amorphous HfO2 with 6.7 OH per nm², reaction HfCl4 → HfCl3* + Cl* at a full inhibitor layer of CF3C2H4SH (bound by CF3C2H4SH + OH* → C3H4SF3* + H2O; 3.3 per nm²), 1.19 nm² cell by ωB97M-V//r2SCAN+rVV10 (remark: not checked against measurements; one patch of a glass that a learned potential made) -> reaction energy from the separated reactants to the adsorbed products -0.78 eV
bare (100) face of TiN, reaction LaCp3 → La(C5H5)2* + C5H5* (LaCp3 = tris(cyclopentadienyl)lanthanum), 1.16 nm² supercell by r2SCAN+rVV10 (remark: not checked against measurements; the path was followed in a higher electronic state) -> reaction energy from the separated reactants to the adsorbed products -1.05 eV
amorphous SiO2 with 4.1 OH per nm², reaction O-H* + Ru(EtCp)2 → O-Ru(EtCp)* + EtCpH (Ru(EtCp)2 = bis(ethylcyclopentadienyl)ruthenium) at a full inhibitor layer of octylphosphonic acid (bound by OctPO3H2 + OH* → PC8H18O3* + H2O; 4.1 per nm²), less one molecule per cell,, 1.45 nm² cell by HSE06-D3(BJ)//r2SCAN+rVV10 (remark: not checked against measurements; one patch of a glass that a learned potential made; the reference layer relaxed to a lower form; the slab has a lower form) -> reaction energy from the separated reactants to the adsorbed products 1.77 eV
clean Cu(111) surface, reaction [C4H9S]* + Ta(NtBu)(NMe2)3 → NMe2* + [C4H9S]Ta(NtBu)(NMe2)2* (Ta(NtBu)(NMe2)3 = (tert-butylimido)tris(dimethylamido)tantalum) at a full inhibitor layer of butanethiol (bound by BuSH → C4H9S* + ½ H2; 6.1 per nm²), less one molecule per cell,, 1.48 nm² supercell by r2SCAN+rVV10 (remark: not checked against measurements; a product has no bond to the surface, and might desorb; a surface atom is drawn up, over an unknown barrier) -> reaction energy from the separated reactants to the adsorbed products 2.02 eV, energy of the separated products relative to the separated reactants 4.20 eV